Computed values

- Al(CH₃)Br₂* dissociation to Al(CH₃)Br* + Br* at the (110) surface of molybdenum: r2SCAN+rVV10//rev-vdW-DF2 (remark: the same calculation in rev-vdW-DF2 missed its lab check; no saddle, as the path falls straight to the products; a reactant or product has no intact minimum; further bonds break past the saddle) energy of the highest point on the proposed path relative to the gas-phase reactant -3.14 eV
- IrF₆(ads) → IrF₅(ads) + F(ads) on Ir(111) at an Al precoverage of 11.6 nm⁻², 1.03 nm² cell: optB88-vdW//rev-vdW-DF2 (remark: the same calculation in rev-vdW-DF2 missed its lab check on clean surfaces' barriers; the surface itself rearranges; the search may have missed a lower arrangement of the layer; no saddle was found on the path; further bonds break past the saddle) energy of the highest point on the proposed path relative to the gas-phase reactant -7.23 eV
- SiH₂(CH₃)₂* dissociation to SiH(CH₃)₂* + H* at the (0001) surface of ruthenium: RPBE//rev-vdW-DF2 (remark: it probably has a faster way to split; no saddle was found on the path; a reactant or product has no intact minimum) energy of the highest point on the proposed path relative to the gas-phase reactant -1.40 eV